First-principles data

| crystal | space group | method | result | measured |
|---|---|---|---|---|
| Sc2Pt2In | C2/c, monoclinic | r2SCAN meta-GGA | volumetric mass density 10.23 g/cc; formation energy ΔEcp relative to the most competing phases 102 meV/atom; atomisation energy per atom 5.40 eV per atom; total DOS at the Fermi energy 0.60 per eV per atom | - |
| BiVO4 | P21/m, monoclinic | GGA-PBE | calculated E_gap 1.0 eV | - |
| Mn2FeBe3 | C2/m, monoclinic | r2SCAN meta-GGA | largest atomic magnetic moment 2.75 μ_B; net magnetization 1.48 T; spin polarization ratio at the Fermi energy (absolute value) 50 %; energy of the lowest non-ferromagnetic order relative to the ferromagnetic state 90 meV per magnetic atom | - |
| YAlC | Cmcm | r2SCAN meta-GGA | magnetic moment 0.0 μB/atom | - |
| NaFeO2 | Fd-3m, cubic | r2SCAN meta-GGA | volumetric mass density 2.51 g/cc; atomisation energy per atom 4.26 eV per atom | NaFeO2 (phase not stated): density 4.05 g/cm³ |
| Nb2MnSi2 | P4/mbm, tetragonal | r2SCAN meta-GGA | largest atomic magnetic moment 3.30 μ_B; net magnetization 0.00 T; spin polarization ratio at the Fermi energy (absolute value) 0.0 %; energy of the lowest non-ferromagnetic order relative to the ferromagnetic state -18.6 meV per magnetic atom | - |
| K4V2O7 | C2 | r2SCAN meta-GGA | heat of formation -2.5 eV per atom | - |
| Lu5Cr3O12 | Pmc21 | r2SCAN+U | largest atomic magnetic moment 2.39 μ_B; net magnetization 0.00 T; energy of the lowest non-ferromagnetic order relative to the ferromagnetic state -15 meV per magnetic atom | - |
| Na2H(BH4) | Pc | r2SCAN meta-GGA | atomic volume 12 Å³/atom | - |
| CsFeO2 | P41212 | r2SCAN meta-GGA | heat of formation -1.8 eV per atom | - |
| Li2Be2O3 | Pnnm, orthorhombic | r2SCAN meta-GGA | volumetric mass density 2.61 g/cc; formation energy ΔEcp relative to the most competing phases 38 meV/atom; atomisation energy per atom 5.27 eV per atom | - |
| PSF3 | Pnma, orthorhombic | r2SCAN+D3 | magnetic moment 0.0 μB/atom | - |
| UNpWB6 | Pbam, orthorhombic | r2SCAN meta-GGA | volumetric mass density 12.29 g/cc; formation energy ΔEcp relative to the most competing phases 2 meV/atom; atomisation energy per atom 6.67 eV per atom; total DOS at the Fermi energy 0.28 per eV per atom | - |
| TlBiTe2 | R-3m, rhombohedral | r2SCAN+rVV10 | atomic volume 35 Å³/atom | - |
| ZnNi6O8 | Cmmm, orthorhombic | r2SCAN+U | largest atomic magnetic moment 1.66 μ_B; net magnetization 0.00 T; energy of the lowest non-ferromagnetic order relative to the ferromagnetic state -80.8 meV per magnetic atom | - |
| BaLa4PtSi4 | Cmcm, orthorhombic | r2SCAN meta-GGA | volumetric mass density 6.07 g/cc; formation energy ΔEcp relative to the most competing phases 57 meV/atom; atomisation energy per atom 5.02 eV per atom; total DOS at the Fermi energy 0.56 per eV per atom | - |